Simulation summary

| Compound | Space group | Functional | Result |
|---|---|---|---|
| Cs2Ag2PbBr6 | C2/m | r2SCAN + spin-orbit coupling | SOC-induced valence-band spin splitting 0.00 meV; valence-band spin-splitting strength αv 0.00 eV Å; energy separation of the spin-split conduction bands 0.00 meV; conduction-band spin-splitting coefficient α 0.00 eV Å |
| sinhalite (MgAlBO4) | - | r2SCAN + spin-orbit coupling | SOC-induced valence-band spin splitting 0.00 meV; valence-band spin-splitting strength αv 0.00 eV Å; energy separation of the spin-split conduction bands 0.00 meV; conduction-band spin-splitting coefficient α 0.00 eV Å |
| MgHfF6 | R-3 | r2SCAN + spin-orbit coupling | SOC-induced valence-band spin splitting 0.00 meV; valence-band spin-splitting strength αv 0.00 eV Å; energy separation of the spin-split conduction bands 0.00 meV; conduction-band spin-splitting coefficient α 0.00 eV Å |
| SrLa2Te4 | Cmcm | r2SCAN + spin-orbit coupling | SOC-induced valence-band spin splitting 0.00 meV; valence-band spin-splitting strength αv 0.00 eV Å; energy separation of the spin-split conduction bands 0.00 meV; conduction-band spin-splitting coefficient α 0.00 eV Å |
| CaCuSeF | P4/nmm | r2SCAN + spin-orbit coupling | SOC-induced valence-band spin splitting 0.00 meV; valence-band spin-splitting strength αv 0.00 eV Å; energy separation of the spin-split conduction bands 0.00 meV; conduction-band spin-splitting coefficient α 0.00 eV Å |
| K2LaP2S7 | P21/c | r2SCAN + spin-orbit coupling | SOC-induced valence-band spin splitting 0.00 meV; valence-band spin-splitting strength αv 0.00 eV Å; energy separation of the spin-split conduction bands 0.00 meV; conduction-band spin-splitting coefficient α 0.00 eV Å |
| lanthanum sulfochloride (LaSCl) | P4/nmm | r2SCAN + spin-orbit coupling | SOC-induced valence-band spin splitting 0.00 meV; valence-band spin-splitting strength αv 0.00 eV Å; energy separation of the spin-split conduction bands 0.00 meV; conduction-band spin-splitting coefficient α 0.00 eV Å |
| CaAgGaF6 | P-31c | r2SCAN + spin-orbit coupling | SOC-induced valence-band spin splitting 0.00 meV; valence-band spin-splitting strength αv 0.00 eV Å; energy separation of the spin-split conduction bands 0.00 meV; conduction-band spin-splitting coefficient α 0.00 eV Å |
| Tl2Se5 | C2/m | r2SCAN + spin-orbit coupling | SOC-induced valence-band spin splitting 0.00 meV; valence-band spin-splitting strength αv 0.00 eV Å; energy separation of the spin-split conduction bands 0.00 meV; conduction-band spin-splitting coefficient α 0.00 eV Å |
| Cs2ZrSe3 | Cmcm | r2SCAN + spin-orbit coupling | SOC-induced valence-band spin splitting 0.00 meV; valence-band spin-splitting strength αv 0.00 eV Å; energy separation of the spin-split conduction bands 0.00 meV; conduction-band spin-splitting coefficient α 0.00 eV Å |
| Sr5GeSb2 | Pnma | r2SCAN + spin-orbit coupling | SOC-induced valence-band spin splitting 0.00 meV; valence-band spin-splitting strength αv 0.00 eV Å; energy separation of the spin-split conduction bands 0.00 meV; conduction-band spin-splitting coefficient α 0.00 eV Å |
| LaAg2BiO2S2 | P4mm | r2SCAN + spin-orbit coupling | SOC-induced valence-band spin splitting 9 meV; valence-band spin-splitting strength αv 0.26 eV Å; energy separation of the spin-split conduction bands 0.00 meV; conduction-band spin-splitting coefficient α 0.11 eV Å |
| K2GeSi3O9 | P63/m | r2SCAN + spin-orbit coupling | SOC-induced valence-band spin splitting 0.00 meV; valence-band spin-splitting strength αv 0.00 eV Å; energy separation of the spin-split conduction bands 0.00 meV; conduction-band spin-splitting coefficient α 0.00 eV Å |
| La2MgSiO6 | R-3 | r2SCAN + spin-orbit coupling | SOC-induced valence-band spin splitting 0.00 meV; valence-band spin-splitting strength αv 0.00 eV Å; energy separation of the spin-split conduction bands 0.00 meV; conduction-band spin-splitting coefficient α 0.00 eV Å |
| Cs3Ge2Br3Cl4 | Imm2 | r2SCAN + spin-orbit coupling | SOC-induced valence-band spin splitting 1 meV; valence-band spin-splitting strength αv 0.28 eV Å; energy separation of the spin-split conduction bands 1 meV; conduction-band spin-splitting coefficient α 0.29 eV Å |
| KBiMgI6 | P312 | r2SCAN + spin-orbit coupling | SOC-induced valence-band spin splitting 140 meV; energy separation of the spin-split conduction bands 290 meV |